DFT results

* CaSnO3 (R-3): r2SCAN shifted to the HSE06 gap direct absorption edge (α = 1 μm⁻¹) 5.07 eV, calculated absorption onset relative to the band gap 0.27 eV, direct absorption edge (α = 10 μm⁻¹) 5.53 eV, direct-transition absorption coefficient α(589 nm) 0.00 per μm, ideal solar cell efficiency for a 0.5 μm thick absorber with direct absorption only 0.0 %
* UAs2O6 (#12): r2SCAN+rVV10 shifted to the HSE06 gap direct absorption edge (α = 1 μm⁻¹) 3.57 eV, calculated absorption onset relative to the band gap 0.50 eV, direct absorption edge (α = 10 μm⁻¹) 3.77 eV, direct-transition absorption coefficient α(589 nm) 0.00 per μm, ideal solar cell efficiency for a 0.5 μm thick absorber with direct absorption only 1.0 %
* InMnYBr6 (#163): r2SCAN+U+rVV10 shifted to the HSE06 gap direct absorption edge (α = 1 μm⁻¹) 3.80 eV, calculated absorption onset relative to the band gap 0.13 eV, direct absorption edge (α = 10 μm⁻¹) 3.98 eV, direct-transition absorption coefficient α(589 nm) 0.00 per μm, ideal solar cell efficiency for a 0.5 μm thick absorber with direct absorption only 0.3 %
* TaLiTe3O12 (#1): r2SCAN shifted to the HSE06 gap direct absorption edge (α = 1 μm⁻¹) 3.92 eV, calculated absorption onset relative to the band gap 0.43 eV, direct absorption edge (α = 10 μm⁻¹) 4.35 eV, direct-transition absorption coefficient α(589 nm) 0.00 per μm, ideal solar cell efficiency for a 0.5 μm thick absorber with direct absorption only 0.3 %
* BaXe5F22As2 (#69): r2SCAN shifted to the HSE06 gap direct absorption edge (α = 1 μm⁻¹) 5.41 eV, calculated absorption onset relative to the band gap 0.79 eV, direct absorption edge (α = 10 μm⁻¹) 6.61 eV, direct-transition absorption coefficient α(589 nm) 0.00 per μm, ideal solar cell efficiency for a 0.5 μm thick absorber with direct absorption only 0.0 %
* maricite-type MnNaPO4: r2SCAN+U shifted to the HSE06 gap direct absorption edge (α = 1 μm⁻¹) 5.96 eV, calculated absorption onset relative to the band gap 1.00 eV, direct absorption edge (α = 10 μm⁻¹) 7.37 eV, direct-transition absorption coefficient α(589 nm) 0.00 per μm, ideal solar cell efficiency for a 0.5 μm thick absorber with direct absorption only 0.0 %
* Zn2TeO5 (#15): r2SCAN shifted to the HSE06 gap direct absorption edge (α = 1 μm⁻¹) 3.74 eV, calculated absorption onset relative to the band gap 0.63 eV, direct absorption edge (α = 10 μm⁻¹) 4.53 eV, direct-transition absorption coefficient α(589 nm) 0.00 per μm, ideal solar cell efficiency for a 0.5 μm thick absorber with direct absorption only 0.6 %
* LiCl3 (#11): r2SCAN+rVV10 shifted to the HSE06 gap direct absorption edge (α = 1 μm⁻¹) 3.56 eV, calculated absorption onset relative to the band gap 0.03 eV, direct absorption edge (α = 10 μm⁻¹) 4.22 eV, direct-transition absorption coefficient α(589 nm) 0.00 per μm, ideal solar cell efficiency for a 0.5 μm thick absorber with direct absorption only 1.0 %
* CuCm4O7 (C2/m): r2SCAN shifted to the HSE06 gap direct absorption edge (α = 1 μm⁻¹) 3.23 eV, calculated absorption onset relative to the band gap 0.02 eV, direct absorption edge (α = 10 μm⁻¹) 3.23 eV, direct-transition absorption coefficient α(589 nm) 0.00 per μm, ideal solar cell efficiency for a 0.5 μm thick absorber with direct absorption only 2.6 %
* CrLaF7 (#14): r2SCAN+U shifted to the HSE06 gap direct absorption edge (α = 1 μm⁻¹) 3.19 eV, calculated absorption onset relative to the band gap 0.03 eV, direct absorption edge (α = 10 μm⁻¹) 4.69 eV, direct-transition absorption coefficient α(589 nm) 0.00 per μm, ideal solar cell efficiency for a 0.5 μm thick absorber with direct absorption only 1.5 %
* MoAgCl4 (#15): r2SCAN+U+rVV10 shifted to the HSE06 gap direct absorption edge (α = 1 μm⁻¹) 3.18 eV, calculated absorption onset relative to the band gap 0.11 eV, direct absorption edge (α = 10 μm⁻¹) 4.62 eV, direct-transition absorption coefficient α(589 nm) 0.00 per μm, ideal solar cell efficiency for a 0.5 μm thick absorber with direct absorption only 2.9 %
* Fr3H2F (#71): r2SCAN+rVV10 shifted to the HSE06 gap direct absorption edge (α = 1 μm⁻¹) 3.42 eV, calculated absorption onset relative to the band gap 0.07 eV, direct absorption edge (α = 10 μm⁻¹) 4.05 eV, direct-transition absorption coefficient α(589 nm) 0.00 per μm, ideal solar cell efficiency for a 0.5 μm thick absorber with direct absorption only 1.6 %
* MgZn2O3 (P-3m1): r2SCAN shifted to the HSE06 gap direct absorption edge (α = 1 μm⁻¹) 4.70 eV, calculated absorption onset relative to the band gap 0.94 eV, direct absorption edge (α = 10 μm⁻¹) 5.06 eV, direct-transition absorption coefficient α(589 nm) 0.00 per μm, ideal solar cell efficiency for a 0.5 μm thick absorber with direct absorption only 0.0 %
* Y2AgKBr8 (#10): r2SCAN+rVV10 shifted to the HSE06 gap direct absorption edge (α = 1 μm⁻¹) 4.49 eV, calculated absorption onset relative to the band gap 0.71 eV, direct absorption edge (α = 10 μm⁻¹) 5.05 eV, direct-transition absorption coefficient α(589 nm) 0.00 per μm, ideal solar cell efficiency for a 0.5 μm thick absorber with direct absorption only 0.0 %
* TiCoF6 (#148): r2SCAN+U shifted to the HSE06 gap direct absorption edge (α = 1 μm⁻¹) 3.96 eV, calculated absorption onset relative to the band gap 0.02 eV, direct absorption edge (α = 10 μm⁻¹) 4.02 eV, direct-transition absorption coefficient α(589 nm) 0.00 per μm, ideal solar cell efficiency for a 0.5 μm thick absorber with direct absorption only 0.0 %
* C8H11Cl2O2PPd (#2): r2SCAN+rVV10 shifted to the HSE06 gap direct absorption edge (α = 1 μm⁻¹) 3.91 eV, calculated absorption onset relative to the band gap 0.07 eV, direct absorption edge (α = 10 μm⁻¹) 4.16 eV, direct-transition absorption coefficient α(589 nm) 0.00 per μm, ideal solar cell efficiency for a 0.5 μm thick absorber with direct absorption only 0.1 %
* C16H14S2 (#2): r2SCAN+rVV10 shifted to the HSE06 gap direct absorption edge (α = 1 μm⁻¹) 4.25 eV, calculated absorption onset relative to the band gap 0.03 eV, direct absorption edge (α = 10 μm⁻¹) 5.85 eV, direct-transition absorption coefficient α(589 nm) 0.00 per μm, ideal solar cell efficiency for a 0.5 μm thick absorber with direct absorption only 0.0 %
* ordered Ba0.5Sr0.5Cu2V2O8 (#122): r2SCAN shifted to the HSE06 gap direct absorption edge (α = 1 μm⁻¹) 3.57 eV, calculated absorption onset relative to the band gap 0.01 eV, direct absorption edge (α = 10 μm⁻¹) 3.97 eV, direct-transition absorption coefficient α(589 nm) 0.00 per μm, ideal solar cell efficiency for a 0.5 μm thick absorber with direct absorption only 0.9 %
* C5H12MnN2O9 (#2): r2SCAN+U+rVV10 shifted to the HSE06 gap direct absorption edge (α = 1 μm⁻¹) 3.77 eV, calculated absorption onset relative to the band gap 0.08 eV, direct absorption edge (α = 10 μm⁻¹) 5.20 eV, direct-transition absorption coefficient α(589 nm) 0.00 per μm, ideal solar cell efficiency for a 0.5 μm thick absorber with direct absorption only 0.3 %
* Sr2NiUO6 (P21/c): r2SCAN+U shifted to the HSE06 gap direct absorption edge (α = 1 μm⁻¹) 4.13 eV, calculated absorption onset relative to the band gap 0.87 eV, direct absorption edge (α = 10 μm⁻¹) 4.81 eV, direct-transition absorption coefficient α(589 nm) 0.00 per μm, ideal solar cell efficiency for a 0.5 μm thick absorber with direct absorption only 0.2 %
* C16H11BrCl2O2 (#2): r2SCAN+rVV10 shifted to the HSE06 gap direct absorption edge (α = 1 μm⁻¹) 3.03 eV, calculated absorption onset relative to the band gap 0.06 eV, direct absorption edge (α = 10 μm⁻¹) 3.19 eV, direct-transition absorption coefficient α(589 nm) 0.00 per μm, ideal solar cell efficiency for a 0.5 μm thick absorber with direct absorption only 4.2 %
* C2H5O6P (#14): r2SCAN+rVV10 shifted to the HSE06 gap direct absorption edge (α = 1 μm⁻¹) 7.34 eV, calculated absorption onset relative to the band gap 0.26 eV, direct absorption edge (α = 10 μm⁻¹) 8.13 eV, direct-transition absorption coefficient α(589 nm) 0.00 per μm, ideal solar cell efficiency for a 0.5 μm thick absorber with direct absorption only 0.0 %
* PbBiVO5 (P-1): r2SCAN shifted to the HSE06 gap direct absorption edge (α = 1 μm⁻¹) 4.10 eV, calculated absorption onset relative to the band gap 0.10 eV, direct absorption edge (α = 10 μm⁻¹) 4.28 eV, direct-transition absorption coefficient α(589 nm) 0.00 per μm, ideal solar cell efficiency for a 0.5 μm thick absorber with direct absorption only 0.0 %
* BiB2O4F (P32): r2SCAN shifted to the HSE06 gap + SOC direct absorption edge (α = 1 μm⁻¹) 5.04 eV, calculated absorption onset relative to the band gap 0.00 eV, direct absorption edge (α = 10 μm⁻¹) 5.15 eV, direct-transition absorption coefficient α(589 nm) 0.00 per μm, ideal solar cell efficiency for a 0.5 μm thick absorber with direct absorption only 0.0 %
* CrV2Cl6 (P-1): r2SCAN+U+rVV10 shifted to the HSE06 gap direct absorption edge (α = 1 μm⁻¹) 3.23 eV, calculated absorption onset relative to the band gap 0.06 eV, direct absorption edge (α = 10 μm⁻¹) 5.87 eV, direct-transition absorption coefficient α(589 nm) 0.00 per μm, ideal solar cell efficiency for a 0.5 μm thick absorber with direct absorption only 1.9 %
* C8H14N2O9 (#4): r2SCAN+rVV10 shifted to the HSE06 gap direct absorption edge (α = 1 μm⁻¹) 6.27 eV, calculated absorption onset relative to the band gap 0.14 eV, direct absorption edge (α = 10 μm⁻¹) 6.91 eV, direct-transition absorption coefficient α(589 nm) 0.00 per μm, ideal solar cell efficiency for a 0.5 μm thick absorber with direct absorption only 0.0 %
* FePO4 (#2): r2SCAN+U shifted to the HSE06 gap direct absorption edge (α = 1 μm⁻¹) 4.16 eV, calculated absorption onset relative to the band gap 0.06 eV, direct absorption edge (α = 10 μm⁻¹) 4.28 eV, direct-transition absorption coefficient α(589 nm) 0.00 per μm, ideal solar cell efficiency for a 0.5 μm thick absorber with direct absorption only 0.0 %
* Li7N2I (#160): r2SCAN shifted to the HSE06 gap direct absorption edge (α = 1 μm⁻¹) 3.03 eV, calculated absorption onset relative to the band gap 0.15 eV, direct absorption edge (α = 10 μm⁻¹) 3.79 eV, direct-transition absorption coefficient α(589 nm) 0.00 per μm, ideal solar cell efficiency for a 0.5 μm thick absorber with direct absorption only 3.9 %
* Al2ZnSe4 (#121): r2SCAN shifted to the HSE06 gap direct absorption edge (α = 1 μm⁻¹) 3.15 eV, calculated absorption onset relative to the band gap 0.08 eV, direct absorption edge (α = 10 μm⁻¹) 4.12 eV, direct-transition absorption coefficient α(589 nm) 0.00 per μm, ideal solar cell efficiency for a 0.5 μm thick absorber with direct absorption only 3.0 %
* Na2CaMgP2O8 (#14): r2SCAN shifted to the HSE06 gap direct absorption edge (α = 1 μm⁻¹) 7.98 eV, calculated absorption onset relative to the band gap 0.80 eV, direct absorption edge (α = 10 μm⁻¹) 8.68 eV, direct-transition absorption coefficient α(589 nm) 0.00 per μm, ideal solar cell efficiency for a 0.5 μm thick absorber with direct absorption only 0.0 %
* AgInW2O8 (P2/c): r2SCAN shifted to the HSE06 gap direct absorption edge (α = 1 μm⁻¹) 3.62 eV, calculated absorption onset relative to the band gap 0.09 eV, direct absorption edge (α = 10 μm⁻¹) 3.69 eV, direct-transition absorption coefficient α(589 nm) 0.00 per μm, ideal solar cell efficiency for a 0.5 μm thick absorber with direct absorption only 0.8 %
* CeK2O3 (#12): r2SCAN shifted to the HSE06 gap direct absorption edge (α = 1 μm⁻¹) 4.39 eV, calculated absorption onset relative to the band gap 0.20 eV, direct absorption edge (α = 10 μm⁻¹) 4.52 eV, direct-transition absorption coefficient α(589 nm) 0.00 per μm, ideal solar cell efficiency for a 0.5 μm thick absorber with direct absorption only 0.0 %